First-principles data

Ga5N2P2As in R3m, No. 160, cell parameters taken from Al5N2P2As by r2SCAN → lowest optical phonon at the zone centre (negative if imaginary) 53.20 cm⁻¹
IrPdSi in F-43m, No. 216 by RPA@r²SCAN → formation energy -0.53 eV/atom
Cs2Li2SSe in P4mm by PET-OMat-S (machine-learned potential) → elastic constant C44 10.83 GPa, Poisson's ratio (Hill average) 0.229, longitudinal speed of sound in a polycrystal 2.890 km/s, transverse speed of sound in a polycrystal 1.714 km/s, elastic Debye temperature 185.1 K
TaPd2 in Immm, -2.25% uniaxial strain along [001], other dimensions held by HSE06 → computed band gap 0.00 eV
BiAgSeS in P3m1, No. 156 by SevenNet-0 (machine-learned potential) → volume 26.7 Å³/atom
CaLuS2 in P4/mmm, No. 123 by PBEsol → elastic constant C13 20.01 GPa, elastic constant C33 218.5 GPa, elastic constant C44 40.62 GPa, Drude plasma energy (mean over directions) 5.238 eV, Drude plasma energy (in the basal plane) 5.306 eV, Drude plasma energy (along c) 5.098 eV
Hf2TiMnAl3 in P6mm, No. 183 by WC (remark: doubtful) → density of states within about 0.4 eV of the Fermi level 0.737 states/eV per atom, spin polarisation near the Fermi level 17.91 %, largest spin moment on one atom 2.058 μB
HgTl2Cl2 in I4/mmm, No. 139 by OFR2 → hole mass (harmonic mean over directions) 1.975 m_e
AgCuZnSiTe4 in I-4, No. 82 by PET-MAD-S 1.6 (machine-learned potential) → elastic constant C44 27.83 GPa, Poisson's ratio (Hill average) 0.325, longitudinal speed of sound in a polycrystal 3.657 km/s, transverse speed of sound in a polycrystal 1.861 km/s, elastic Debye temperature 203.8 K
K2Li4LaAcAs4 in C2/m, No. 12, biaxially strained by +0.5% in the (001) plane by HSE06 → computed band gap 1.49 eV
Ti6WO12 in R-3 by PBEsol (remark: doubtful: two programs disagree under PBEsol) → largest spin moment on one atom 0.974 μB
hexagonal BaBr2, uniaxial strain ∥ [1-100]: +3%, transverse dimensions constant by r2SCAN → lowest optical phonon at the zone centre (negative if imaginary) 33.87 cm⁻¹, mean electronic relative permittivity 3.393, long-wavelength refractive index (mean over directions) 1.842; vs experimental value: unstrained BaBr2 (orthorhombic, Pnma): refractive index 1.75 (at 589 nm)
NiPdSi4 in P4/mmm, No. 123 by PBEsol → highest zone-centre vibration of the computed cell 397.9 cm⁻¹
Ca3Nb2O8 in C2/m, No. 12 by MACE-MPA-0 (machine-learned potential) → volume 15.5 Å³/atom
BaLaNi2Ru2Ge4 in C222 by r2SCAN (remark: without LO-TO splitting) → highest zone-center phonon frequency 283 cm-1
MoSi2-type Ti2Zn in I4/mmm by r2SCAN → lowest optical phonon at the zone centre (negative if imaginary) 195.3 cm⁻¹